Calculated properties

InAsS4 (space group I-4, no. 82), Zn at the In position, 1 in 5; DFT (r2SCAN); substitutional energy 1.3 eV
Y2HfP3 (space group P-3m1), neutral He interstitial, 24-atom cell, from the pure elements; DFT (r2SCAN); energy of formation 2.2 eV
CeRh2Ge2 (space group I4/mmm, no. 139); HISS (remark: doubtful); spin polarisation of the electronic states near the Fermi level -2.55 %; largest atomic spin magnetic moment 0.979 Bohr magnetons; vs lab value: ordered moment = 2.15 μB (for Ce)
manganese selenide (space group I-4m2, no. 119), neutral Se interstitial, 32-atom cell, Se-rich; DFT (r2SCAN); energy of formation 2.2 eV
Li3ClI2 (space group Imm2, no. 44); PBE0; calculated widest gap in the density of states around E_F 5.852 eV; calculated ε(lowest unoccupied) − ε(highest occupied) 5.852 eV
CeTi2O6 (11-20) surface (space group P-31m, no. 162), 10.1 Å film; DFT (r2SCAN); E_vac − E_CBM 5.4 eV
Sc2RhPd (110) surface (space group P4/mmm, no. 123), 11.3 Å film; DFT (PBEsol); WF 3.9 eV
niobium gallium carbide (11-20) surface (space group R-3m, no. 166), 7.8 Å film; r2SCAN+D3(BJ)-ATM; density of states within about 0.2 eV of the Fermi energy 0.620 states/eV per atom
Sr2Au3Sn4Ge (space group C222, no. 21); r2SCAN+SOC; density of states within about 0.4 eV of the Fermi energy 0.322 states/eV per atom
Ba5V5O14 (space group P-3m1, no. 164), Nb at the vanadium position (site 2 of 3), 1 in 5; MGGAC; density of states within about 0.4 eV of the Fermi energy 0.269 states/eV per atom; spin polarisation of the electronic states near the Fermi level 92.72 %; total spin magnetic moment of the cell 5.033 Bohr magnetons; largest atomic spin magnetic moment 1.994 Bohr magnetons
Ti2PtNiSi2 (space group R3m, no. 160), neutral Ti vacancy (10-fold site), 24-atom cell, from the pure elements; DFT (PBEsol); energy of formation 4.5 eV
ordered Hf0.75Ti0.25P (11-20) surface (space group P3m1, no. 156), 7.2 Å film; hybrid DFT (HSE06); calculated band gap 0.0 eV
Au2In (100) surface (space group Cmc21, no. 36), 8.8 Å film; DFT (r2SCAN) (remark: doubtful: the cells may differ in a second way, such as a distortion that only some of them made, so their differences needn't come from the stated change); density of states within about 0.2 eV of the Fermi energy 0.388 states/eV per atom
Ni2AuInSb (space group P3m1, no. 156), neutral Sb vacancy, 45-atom cell; DFT (PBEsol); density of states within about 0.4 eV of the Fermi energy 0.499 states/eV per atom
Pb3S2Se (space group Immm), (100) surface, 4.2 Å film; HSEsol+SOC; calculated band gap 1.9 eV
Y6NiSb2 (space group P-62m, no. 189), neutral Y interstitial, 27-atom cell, from the pure elements; hybrid DFT (HSE06) (remark: doubtful: it includes the strain energy of another functional's geometry); energy of formation 3.1 eV
Mg2CdZn2Se5 (space group Imm2), Sb substituting for Se (next to 3 Mg and 1 Zn), 2.86% Sb; DFT (r2SCAN); total spin magnetic moment of the cell 1 Bohr magnetons; largest atomic spin magnetic moment 0.290 Bohr magnetons
BaLa2SnO6 (space group P21/c, no. 14); DFT (PBEsol); ΔE_f -2.8 eV/atom
strontium orthogermanate (space group Fddd, no. 70); hybrid DFT (HSE06); volume 16 Å³ per atom
W5Mo (110) surface (space group C2/m, no. 12), 12.0 Å film; DFT (r2SCAN); surface energy σ 4.0 J/m^2
RuAg2Zn5 (space group Fmmm, no. 69); r2SCAN+SOC (remark: doubtful); density of states within about 0.4 eV of the Fermi energy 0.346 states/eV per atom
CoCu (space group R-3m, no. 166); PET-OMat-S (machine-learned potential); volume 11 Å³ per atom
VSe2N3Cl2 (space group P-1); r2SCAN+D3(BJ); hole effective mass m_h* harmonically averaged over directions 3.484 m₀
Ti2FeAl3 (space group P63/mmc, no. 194); DFT (LDA) (remark: doubtful: it includes the strain energy of another functional's geometry); ΔE_f -0.4 eV/atom
Y2IrNi (space group Fm-3m), (110) surface, 7.1 Å film; DFT (PBEsol); surface energy σ 1.4 J/m^2
LiSr4B3N6 (space group Im-3m); HISS; calculated widest gap in the density of states around E_F 3.829 eV; calculated ε(lowest unoccupied) − ε(highest occupied) 3.829 eV
Mn2VSi (space group F-43m, no. 216); MACE-MPA-0 (machine-learned potential); volume 11 Å³ per atom
V2CrRh5 (space group Amm2); optB86b-vdW (remark: not the ground state); net spin moment 0.3 μ_B/atom
CoAg3Ti2Al2 (space group C222, no. 21); WC; density of states within about 0.4 eV of the Fermi energy 0.666 states/eV per atom
GaAl5 (space group P-3m1); DFT (PBEsol); ΔE_f 0.0 eV/atom
V3Te (space group Pm-3n, no. 223); PET-OMat-S (machine-learned potential); v_L (polycrystal) 5.804 km/s; polycrystalline shear wave velocity 3.248 km/s; Debye temperature Θ_D from the average sound velocity 438.6 K
ordered Ta0.25Nb0.75Fe2 (space group R3m, no. 160), Co at the Fe position (site 2 of 4), 1 in 32; DFT (r2SCAN); substitutional energy -0.2 eV